rhombohedral ordered RbIBr0.5Cl1.5 (space group R3m, No. 160)
functional: DFT-PBEsol
ΔHf: -1.2 eV per atom

triclinic ordered AgZnInSe1.5S1.5 (space group P1, No. 1)
functional: DFT-PBEsol
remark: doubtful: it relaxed to a cell whose proportions differ from the given one's by over 8%
B0: 61 GPa